C14H10N2O (P-1) | r²SCAN+rVV10 | elastic constant (C45) -1.2 GPa | elastic constant (C46) -2.2 GPa | elastic constant (C56) 3.0 GPa
CrCuHfS4 (Cm) | r²SCAN | volume 19.5 Å³ per atom
LaPdGa2Al (I-4m2) | r²SCAN | volume 19.7 Å³ per atom
In2S6Ta2Ti (C2/m) | r²SCAN | electrons per atom (filled shells, S 3p) 4.5 | band centre from the Fermi level (filled shells, S 3p) -4.02 eV